gas-phase reaction La(iPr-fmd)3 + NH3 → La(NH2)(iPr-fmd)2 + HiPr-fmd, iPr-fmd: N,N'-diisopropylformamidinato
functional: transition-state theory on r2SCAN-D4//PBE0-D3(BJ)
remark: not checked against measurements; the saddle lies below the separated products; the barrier from the reactants' complex may be much higher
log10 of the pseudo-first-order rate coefficient (s⁻¹) at 200 °C under 100 Pa of the co-reactant: -1.0
log10 of the pseudo-first-order rate coefficient (s⁻¹) at 300 °C under 100 Pa of the co-reactant: 1.2
log10 of the pseudo-first-order rate coefficient (s⁻¹) at 400 °C under 100 Pa of the co-reactant: 2.7

dissociation of adsorbed CHNH2 into adsorbed CHNH and H on Co(0001)
functional: RPBE//rev-vdW-DF2
reaction barrier measured from the adsorbed reactant: 0.94 eV